First-principles data

Calculations on a Cl atom (in AlCl3HHfO2; bonded to Hf; accepting 2 H bonds from O) of the adsorbed product of the step Al-O-H* + HfCl4 → Al-O-HfCl3* + HCl (earlier: AlMe3 monomer binds at O-H and loses Me as CH4, then H2O replaces the grafted group's Me with OH, releasing CH4 (twice)) on α-cristobalite SiO2(101) with 4.9 Q³ silanols/nm² (0.61 nm⁻² coverage) with r²SCAN ΔSCF on r²SCAN+rVV10 geometries (remark: not checked against measurements; the product may have lower forms) yield a ΔEB(Cl 2p3/2) relative to Hf-bonded Cl in HfCl4 gas of -1.21 eV, a Cl 2p3/2 initial-state shift vs. Hf-bound Cl in HfCl4(g) of -0.53 eV and a screening contribution to the Cl 2p3/2 binding energy shift with respect to Cl bound to Hf in gaseous HfCl4 of -0.68 eV.